Q: What does HSE06 hybrid DFT give for W3Nb (P4/mmm)?
A: The energy of formation is -0.1 eV/atom.

Task: estimate the SOGGA11 result for SnVZr (I4/mmm).
Answer: energy of formation -0.4 eV/atom

Task: estimate the r2SCAN meta-GGA result for TaTiC2 (Pmmn).
Answer: energy of formation -0.9 eV/atom

Q: What does RPA@r²SCAN give for Al2FeSi (P6_3/mmc)?
A: The energy of formation is -0.3 eV/atom.

Task: estimate the HSE06 hybrid DFT result for HgSnSe2 (Pmmn) (remark: doubtful: it includes the strain energy of another functional's geometry).
Answer: energy of formation -0.2 eV/atom

Task: estimate the r2SCAN meta-GGA result for Mo2VP3 (R32).
Answer: energy of formation -0.8 eV/atom

Q: What does SevenNet-0 (machine-learned potential) give for Mo3Ti5 (Cmmm)?
A: The energy of formation is -0.2 eV/atom.

Q: What does r2SCAN meta-GGA give for Zr4Rh4BiSb3 (P-43m)?
A: The energy of formation is -1.1 eV/atom.

Q: What does DFT (PBEsol) give for SnPtPd2 (P4/mmm)?
A: The energy of formation is -0.5 eV/atom.

Task: estimate the optB88-vdW result for Ba2GeSiN4 (I-4).
Answer: energy of formation -1.1 eV/atom

Task: estimate the r2SCAN meta-GGA result for In3GaTeSeS2 (Pm).
Answer: energy of formation -0.6 eV/atom

Q: What does PET-OMat-S (machine-learned potential) give for Al5PAs2Sb2 (Imm2)?
A: The energy of formation is -0.3 eV/atom.

Task: estimate the r²SCAN+D3(BJ)-ATM result for Ta2Zn3O8 (Cmce).
Answer: energy of formation -2.3 eV/atom

Task: estimate the DFT (PBEsol) result for RhNiAl2 (Cm).
Answer: energy of formation -0.8 eV/atom

Q: What does DFT (PBEsol) give for ZnAgPdSc (F-43m)?
A: The energy of formation is -0.5 eV/atom.

Task: estimate the HSE06 hybrid DFT result for Nb3HfTa4C4 (P1).
Answer: energy of formation -0.7 eV/atom

Q: What does DFT-LDA give for Heusler MnCo2Sb (Fm-3m)?
A: The energy of formation is 0.0 eV/atom.

Q: What does DFT (PBEsol) give for RuV2Ti (F-43m)?
A: The energy of formation is -0.3 eV/atom.

Q: What does r2SCAN meta-GGA give for CuBeP (F-43m)?
A: The energy of formation is -0.2 eV/atom.

Q: What does DFT (PBEsol) give for In3ScO6 (R3)?
A: The energy of formation is -2.1 eV/atom.

Task: estimate the r²SCAN+rVV10 result for Co2LaSiGe (I4mm).
Answer: energy of formation -0.6 eV/atom

Q: What does HSE06 hybrid DFT give for TaSiSb (P4/nmm) (remark: doubtful: it includes the strain energy of another functional's geometry)?
A: The energy of formation is -0.4 eV/atom.

Task: estimate the PET-OMat-S (machine-learned potential) result for IrFe3Rb2As4 (C222).
Answer: energy of formation -0.3 eV/atom

Q: What does GAM give for Mg2Ba2P2O (I4/mmm)?
A: The energy of formation is -0.9 eV/atom.